HSE06 predicts that Pb4Te3Se (Pm-3m) (remark: doubtful: it includes the strain energy of another functional's geometry) has an excess enthalpy over a mechanical mixture of Fm-3m PbTe and Fm-3m PbSe of 23.14 meV per atom. GFN1-xTB (tight binding) gives cubic Pb4TeSe3 (No. 221) an excess enthalpy over a mechanical mixture of Fm-3m PbTe and Fm-3m PbSe of 33.24 meV per atom.